We ran transition-state theory on rev-vdW-DF2//r²SCAN+rVV10 (no better than guessing on published processes) on the initial uptake of Mo(CO)6 after the inhibitor butyl(dimethylamino)dimethylsilane (100 Pa; a full layer wherever it stays) on bare W(110) versus amorphous Si3N4 with 4.3 NH2 and 4.3 NH per nm² (precursor at 10 Pa) (remark: this method missed its lab check on sticking probabilities; first steps on ideal surfaces, not a film's selectivity; one patch of a glass that a learned potential made; the slab has a lower form; this approach missed its lab check on selectivity; uptake on W(110) is rough) and found that its log10(R_W(110)/R_Si3N4) for uptake at 150 °C is -10.0, its log10(R_W(110)/R_Si3N4) for uptake at 250 °C is -8.5 and its log10(R_W(110)/R_Si3N4) for uptake at 350 °C is -7.4.